DFT results

harmonic transition-state theory on rev-vdW-DF2 predicts that the reaction Cu(dmap)2* → Cu(CH3N(CH3)CH2CH(CH2)O)(dmap)* + H* on Al-terminated θ-CuAl2(001) precovered with 21.9 Cu per nm² (1.83 nm² cell, dmap: 1-dimethylamino-2-propoxide) (remark: this method missed its lab check on clean surfaces' barriers; the layer has a lower arrangement that the search missed; the barrier may be far too high, as the path may not begin at the reactant's lowest pose; the surface itself rearranges; the layer rearranges into a lower form than its reference; the layer is metastable; may be too fast, as any rise to the separated fragments isn't counted) has a log10 of the reactive sticking probability at 300 °C of 0.0.
harmonic transition-state theory on RPBE//rev-vdW-DF2 predicts that the reaction CH3CH(CH3)OH* → CH3CH(CH2)OH* + H* on Rh(111) precovered with 3.0 PF3 per nm² (1.01 nm² cell) (remark: any barrier to entering the layer is left out; may be too fast, as any rise to the separated fragments isn't counted) has a log10(reaction probability per collision from the gas) at 300 °C, site blocking by the layer ignored of -15.1.
harmonic transition-state theory on RPBE//rev-vdW-DF2 predicts that O<sub>2</sub>_ad → 2 O_ad on Ir(111) with a preadsorbed O layer of 9.7 atoms nm⁻² (1.03 nm² cell) (remark: the barrier may be too high, as the path starts above the reactants' lowest state; the layer rearranges into a higher form than its reference, and a lower one may exist; the search may have missed a lower arrangement of the layer; any barrier to entering the layer is left out) has a log10(reaction probability per collision from the gas) at 300 °C, site blocking by the layer ignored of -11.1.
harmonic transition-state theory on RPBE//rev-vdW-DF2 predicts that the reaction MoCl5* → MoCl4* + Cl* on Mo(110) precovered with 10.7 H per nm² (1.12 nm² cell) (remark: the saddle has no imaginary mode on a rigid slab; the layer rearranges into a higher form than its reference, and a lower one may exist; may be too fast, as any rise to the separated fragments isn't counted) has a log10(reaction probability per collision from the gas) at 300 °C, site blocking by the layer ignored of 0.0.
harmonic transition-state theory on r2SCAN+rVV10//rev-vdW-DF2 gives the decomposition of Al(CH<sub>3</sub>)<sub>3</sub>* to Al(CH<sub>3</sub>)<sub>2</sub>* + CH<sub>3</sub>* on the (110) face of CoAl terminated by both aluminum and cobalt and carrying 14.3 Al adatoms per square nanometer (0.91 nm² cell) (remark: the same calculation in rev-vdW-DF2 missed its lab check on clean surfaces' barriers; no saddle, as the path falls straight to the products; the slab's lower magnetic state isn't used; may be too fast, as any rise to the separated fragments isn't counted; DFT didn't follow the whole path) a log10 of the reactive sticking probability at 300 °C of 0.0.
harmonic transition-state theory on optB88-vdW//rev-vdW-DF2 predicts that the reaction Ru(tmm)(CO)3* → Ru(CH2C(CH)CH2)(CO)3* + H* on Al-terminated RuAl(100) precovered with 1.9 tmm per nm² (1.61 nm² cell, tmm: trimethylenemethane) (remark: the same calculation in rev-vdW-DF2 missed its lab check on clean surfaces' barriers; any barrier to entering the layer is left out; may be too fast, as any rise to the separated fragments isn't counted) has a log10(reaction probability per collision from the gas) at 300 °C, site blocking by the layer ignored of -0.1.
harmonic transition-state theory on RPBE//rev-vdW-DF2 gives the reaction Ru(PhEt)(chd)* → Ru(chd)* + PhEt* on Ru(0001) precovered with 0.6 PhEt per nm² (1.59 nm² cell, PhEt: ethylbenzene, chd: 1,3-cyclohexadiene) (remark: any barrier to entering the layer is left out; DFT didn't follow the whole path; may be too fast, as any rise to the separated fragments isn't counted) a log10(reaction probability per collision from the gas) at 300 °C, site blocking by the layer ignored of -23.0.
harmonic transition-state theory on RPBE//rev-vdW-DF2 predicts that the reaction HF* → F* + H* on Si-terminated tetragonal MoSi2(112) precovered with 14.5 F per nm² (1.24 nm² cell) (remark: the layer has a lower arrangement that the search missed; the surface itself rearranges; the layer rearranges into a higher form than its reference, and a lower one may exist; may include a further rebuilding of the surface) has a log10(reaction probability per collision from the gas) at 300 °C, site blocking by the layer ignored of -13.0.